DFT results

| Formula | Symmetry | Functional | Net moment [μB/atom] |
|---|---|---|---|
| AgPS3 | C2/m | r2SCAN+D4 | 0.0 |
| RbLiZnS2 | I-4m2 | r2SCAN+rVV10 | 0.0 |
| Li2Ti2O5 | P2/m | DFT-LDA | 0.0 |
| K2TcI6 | P21/c | r2SCAN meta-GGA | 0.0 |
| Hf4Ir7Ge6 | Im-3m | r2SCAN meta-GGA | 0.0 |
| CuMo2Br3Cl4 | P21/m | r2SCAN meta-GGA | 0.0 |
| NaAg2TaTe4 | P-42m | r2SCAN+rVV10 | 0.0 |
| AgBaYS3 | Cmcm | DFT (PBE) | 0.0 |